crystal & case & functional & remark & lowest principal value of the elastic dipole (positive if it expands the crystal) (charge -1, Fermi level at the valence band top) [eV] & middle principal value of the elastic dipole (positive if it expands the crystal) (charge -1, Fermi level at the valence band top) [eV] & highest principal value of the elastic dipole (positive if it expands the crystal) (charge -1, Fermi level at the valence band top) [eV] \\
\hline
4H-SiC & Au(i) center, minimum-energy geometry along the jump path & DFT (PBEsol) & a rival form or path lies close; not checked against measurements & 23.1 & 23.6 & 38.8 \\